When vacant O site near the boundary between non-crystalline SiO2 and non-crystalline InGaZnO4 (model 2) (d = 2.1 Å from interface 2 into a-InGaZnO4, first shell 1 Ga / 2 In / 1 Zn) is calculated with HSE06 hybrid DFT (remark: one site in one model; one charge is only metastable; not converged with the cell's size; a charge may be bound only by the small cell; a lower structure may be missing; this method missed its lab check), the defect level (+2/+1) above EV of a-InGaZnO4 is 4.22 eV, the E_CBM(a-InGaZnO4) − ε(+2/+1) is -1.60 eV, the defect level (+2/+1) above EV of a-SiO2 is 4.96 eV and the E_CBM(a-SiO2) − ε(+2/+1) is 2.51 eV. When near-interfacial V_O defect with one Se atom added, a-Al2O3 on a-InGaZnO4 (0.6 Å into the a-Al2O3 from interface 1) is calculated with HISS (remark: one site in one model; includes a wider rearrangement of the stack; the same calculation in HSE06 missed its lab check), the defect level (+2/0) above EV of a-InGaZnO4 is 2.82 eV. We ran TASK on an O vacancy with Mg in place of Hf beside it near the interface of amorphous HfO2 on amorphous InGaZnO4 (0.0 Å into the a-HfO2 from interface 1) (remark: one site in one model; one charge is only metastable; includes a wider rearrangement of the stack; the same calculation in HSE06 missed its lab check) and found that its defect level (0/-1) above EV of a-InGaZnO4 is 4.36 eV, its defect level (0/-2) above EV of a-InGaZnO4 is 3.48 eV and its defect level (-1/-2) above EV of a-InGaZnO4 is 2.60 eV.